Within DFT (r2SCAN), Al6Zn6ScY2 [Fmmm, orthorhombic] is found to have a N(E) within ~0.4 eV of EF of 0.261 states/eV per atom, a Hill shear modulus of 57.51 GPa, a VRH Young's modulus of 142.2 GPa, a Poisson's ratio (Hill) of 0.237, an aggregate compressional wave velocity VP of 5.871 km s⁻¹ and an aggregate shear-wave velocity VS of 3.448 km s⁻¹.
Within vdW-DF2, AlFe2Ge [I4/mmm, tetragonal] is found to have a N(E) within ~0.4 eV of EF of 0.855 states/eV per atom, a spin polarization near EF of -4.45 % and a largest local spin magnetic moment μ_spin of 0.113 μB.
Al6NiIrCu4 [P4mm, tetragonal] (with the lattice vectors of Ru4IrNiAl6) was studied in HISS, where its N(E) within ~0.4 eV of EF equals 0.203 states/eV per atom.
Within DFT (PBEsol), CoZrGe [Pnma, orthorhombic] (uniaxial strain ∥ [010]: -2%) is found to have a N(E) within ~0.4 eV of EF of 0.719 states/eV per atom, an elastic strain energy of 3.447 meV/atom and a tension-positive uniaxial stress of -3.664 GPa.
Within DFT-LDA, Nb3TaO8 [Pmmm] is found to have a N(E) within ~0.4 eV of EF of 0.452 states/eV per atom.
Within rev-vdW-DF2, WReTe4 [P-3m1, trigonal] is found to have a N(E) within ~0.4 eV of EF of 0.497 states/eV per atom, a spin polarization near EF of 13.38 % and a largest local spin magnetic moment μ_spin of 0.609 μB.
Within DFT (PBEsol), MoNb3Hf2N6 [Amm2, orthorhombic] ((001) in-plane biaxial strain of -2%) is found to have a N(E) within ~0.4 eV of EF of 0.361 states/eV per atom, an elastic strain energy of 17.81 meV/atom and an average in-plane stress (tensile positive) of -13.52 GPa.
NbW3Se7Te [P3m1] (+1.5% uniaxial strain along [1-100]) was studied in GFN1-xTB (tight binding), where its N(E) within ~0.4 eV of EF equals 0.367 states/eV per atom.
Within hybrid DFT (HSE06), NbB [Pnma] is found to have a N(E) within ~0.4 eV of EF of 0.178 states/eV per atom.
Within DFT (PBEsol), VTa4CrB6 [P2/m, monoclinic] is found to have a N(E) within ~0.4 eV of EF of 0.299 states/eV per atom, a Hill shear modulus of 167.3 GPa, a VRH Young's modulus of 414.1 GPa, a Poisson's ratio (Hill) of 0.237, an aggregate compressional wave velocity VP of 6.569 km s⁻¹ and an aggregate shear-wave velocity VS of 3.856 km s⁻¹.
Within DFT (r2SCAN), PbCo6Fe5 [Immm, orthorhombic] (with the lattice vectors of Fe5Co6Ga) is found to have a N(E) within ~0.4 eV of EF of 0.449 states/eV per atom, a spin polarization near EF of -39.78 % and a largest local spin magnetic moment μ_spin of 3.092 μB.
Within GAM, Ru2Fe [I4/mmm, tetragonal] is found to have a N(E) within ~0.4 eV of EF of 1.094 states/eV per atom and a largest local spin magnetic moment μ_spin of 2.982 μB.
Within DFT (PBEsol), Al6Ga2Mn [P-62c, hexagonal] is found to have a N(E) within ~0.4 eV of EF of 0.309 states/eV per atom, a Hill shear modulus of 63.74 GPa, a VRH Young's modulus of 156.5 GPa, an elastic stiffness constant C11 of 206.6 GPa, an elastic stiffness constant C12 of 62.20 GPa and an elastic stiffness constant C13 of 57.76 GPa.
Within DFT (PBEsol), Sn2AgCuPd4 [P4/nmm, tetragonal] (at 8 gigapascals) is found to have a N(E) within ~0.4 eV of EF of 0.381 states/eV per atom.
Within vdW-DF-C09, Pt2Ag5Au5 [Pmmm] (+1% uniaxial strain along [010]) is found to have a N(E) within ~0.4 eV of EF of 0.375 states/eV per atom.
Within rMS-RPBEl, AlAuBa [Pnma, orthorhombic] is found to have a N(E) within ~0.4 eV of EF of 0.569 states/eV per atom.
Within GAM, W6CoPtNi4 [Amm2] is found to have a N(E) within ~0.4 eV of EF of 0.809 states/eV per atom.
Within DFT (r2SCAN), NiCuNb [Pma2, orthorhombic] is found to have a N(E) within ~0.4 eV of EF of 1.268 states/eV per atom.
Al10Cu2MoW3 [P4/mmm, tetragonal] ((001) in-plane biaxial strain of +0.5%) was studied in DFT (PBEsol) (remark: doubtful: the average over energy may be far from the value at the Fermi level itself, and can even change the other way), where its N(E) within ~0.4 eV of EF equals 0.184 states/eV per atom.
Ir5CrSc6 [Immm, orthorhombic] was studied in BLYP, where its N(E) within ~0.4 eV of EF equals 0.526 states/eV per atom, its spin polarization near EF equals -19.94 % and its largest local spin magnetic moment μ_spin equals 3.108 μB.
MnBa3Sb2O6 [P-3m1, trigonal] (at 9 gigapascals) was studied in DFT-LDA, where its N(E) within ~0.4 eV of EF equals 0.185 states/eV per atom, its spin polarization near EF equals 22.52 % and its largest local spin magnetic moment μ_spin equals 4.002 μB.
AlNiCoTi [P4_2/mmc, tetragonal] was studied in hybrid DFT (HSE06), where its N(E) within ~0.4 eV of EF equals 0.522 states/eV per atom.
Al2Cu6Ni3Ir [P3m1, trigonal] was studied in r2SCAN+rVV10, where its N(E) within ~0.4 eV of EF equals 0.485 states/eV per atom.
NbPdSi [Pnma] (+2.4% biaxial strain in the (010) plane) was studied in optB88-vdW, where its N(E) within ~0.4 eV of EF equals 0.561 states/eV per atom.
Ti2WZr2C5 [R-3m, rhombohedral] (at 12 gigapascals) was studied in hybrid DFT (HSE06), where its N(E) within ~0.4 eV of EF equals 0.168 states/eV per atom.
Within rVV10, VZrHfTe6 [Cm, monoclinic] (spin-restricted) is found to have a N(E) within ~0.4 eV of EF of 0.752 states/eV per atom and an energy relative to the ferromagnetically initialized configuration of 204.0 meV per V atom.
Mn6C2O [P4_2/mnm, tetragonal] was studied in DFT (r2SCAN), where its N(E) within ~0.4 eV of EF equals 0.462 states/eV per atom, its spin polarization near EF equals -7.75 % and its largest local spin magnetic moment μ_spin equals 2.980 μB.
PdFeOTe [Pmmn] (spins up-up-down-down) was studied in optB86b-vdW, where its N(E) within ~0.4 eV of EF equals 0.878 states/eV per atom, its largest local spin magnetic moment μ_spin equals 2.846 μB and its ΔE vs. the FM-start solution equals 122.6 meV per Fe atom.
Ag4Co3IrTe8 [R-3m] (-2% biaxial strain in the (0001) plane) was studied in DFT (r2SCAN), where its N(E) within ~0.4 eV of EF equals 0.348 states/eV per atom, its elastic strain energy equals 7.470 meV/atom and its average in-plane stress (tensile positive) equals -2.276 GPa.
Within DFT-LDA, Co4CuSe8 [F-43m] (+1% biaxial strain in the (111) plane) is found to have a N(E) within ~0.4 eV of EF of 0.597 states/eV per atom.
Ga5Mn2Sc [I4/mmm, tetragonal] (AFM, alternating (110) planes) was studied in DFT (PBEsol), where its N(E) within ~0.4 eV of EF equals 0.601 states/eV per atom, its largest local spin magnetic moment μ_spin equals 2.303 μB and its energy difference ΔE with respect to the ferromagnetically initialised state equals 160.8 meV per Mn atom.
Within HSE06+D3(BJ), Sn3Ta2Te10 [P-3m1, trigonal] is found to have a N(E) within ~0.4 eV of EF of 0.354 states/eV per atom.